Simulation summary

crystal & symmetry & system & functional & remark & result \\
\hline
Co$_3$Si & #63 & - & r2SCAN & - & speed of sound (longitudinal, polycrystalline) 6.814 km/s; speed of sound (shear waves, polycrystal) 3.700 km/s; θ$_D$ from elastic constants 561.5 K \\
AlW$_4$ & #87 & - & vdW-DF-cx & - & DOS within ~0.2 eV of E$_F$ 0.480 states/eV per atom \\
K$_4$NaLiB$_2$P$_4$ & #8 & at 2 GPa & PBEsol & - & strong optical absorption onset E$_{onset}$ at 10 μm⁻¹ 2.280 eV; spectral reflectance at 589 nm 28.64 %; optical constant n at 589 nm 3.296; extinction coefficient κ (λ = 589 nm) 0.144; optical constant n at 193 nm 1.774; extinction coefficient κ (λ = 193 nm) 1.593 \\
NaCaSbCl6 & P312 & - & r2SCAN & - & C$_{13}$ 13.99 GPa; C$_{33}$ 24.14 GPa; C$_{44}$ 9.16 GPa; Poisson's ratio from the Hill-averaged bulk and shear moduli 0.314; speed of sound (longitudinal, polycrystalline) 3.548 km/s; speed of sound (shear waves, polycrystal) 1.848 km/s \\
Sc$_3$Ge$_4$ & #63 & - & optB88-vdW & doubtful: it includes the strain energy of another functional's geometry & formation enthalpy -0.72 eV/atom \\
SiGa & #119 & - & r2SCAN & - & density 4.825 g/cc; average distance from each atom to its closest neighbor 2.584 angstrom; lattice parameter a 4.988 angstrom; c-axis length 2.705 angstrom; mean distance d$_{avg}$ of the 6 nearest atoms from the Ga site 2.625 angstrom \\
CrCu$_7$ & #225 & - & MACE-MPA-0 (machine-learned potential) & - & arithmetic mean of the Voigt and Reuss shear moduli 43.77 GPa; aggregate Young's modulus Y (VRH) 117.7 GPa; C$_{11}$ 150.1 GPa; C$_{12}$ 113.6 GPa; C$_{44}$ 77.59 GPa; Poisson's ratio from the Hill-averaged bulk and shear moduli 0.344 \\
Sn$_5$Ge$_{10}$Pb & #156 & (0001) plane strained biaxially by -2% & PBEsol & doubtful & elastic strain energy 8.866 meV atom⁻¹ \\